According to r2SCAN, the Y<sub>2</sub>IrSi<sub>2</sub>(100) surface (space group P4/mbm) (6.4 Å film) has a density of states within about 0.2 eV of the Fermi level of 0.790 states/eV per atom. According to SG4, the ruthenium monoboride(10-10) surface (space group P6<sub>3</sub>/mmc) (9.8 Å film) has a density of states within about 0.2 eV of the Fermi level of 0.431 states/eV per atom. At the PBEsol level, the (11-20) surface of LaYGeSe (space group R3m) (6.3 Å film) shows a density of states within about 0.2 eV of the Fermi level of 0.886 states/eV per atom. According to EV93, the lanthanum vanadite(100) surface (space group Pnma) (8.2 Å film) (remark: not the ground state) has a density of states within about 0.2 eV of the Fermi level of 0.481 states/eV per atom, a spin polarisation near the Fermi level of 100 % and a largest spin moment on one atom of 1.797 μB.